First-principles data

Within DFT (r2SCAN), a (11-20)-oriented surface of trigonal InGaNAs (space group P3m1, no. 156) (5.6 Å film) is found to have an average nearest-neighbor distance ⟨dNN⟩ of 2.074 angstrom, a z_max − z_min of the slab's atomic positions of 4.566 angstrom and a minimum atomic pair distance r_min of 1.842 angstrom.